Simulation summary

With PBEsol, we obtain for CdZn5S3Se3 (Cm) (-1% (001) biaxial strain) a cell length a of 14.47 Å, a lattice parameter b of 3.891 Å, a c-axis length of 9.498 Å, a mass density of 4.976 g/cm3, an average nearest-neighbour interatomic distance of 2.360 Å and a d_min(Zn–first shell) of 2.304 Å.
With PBEsol, we obtain for Nb5C2Ge2Sn (R3m) a formation enthalpy of 0.22 eV atom⁻¹.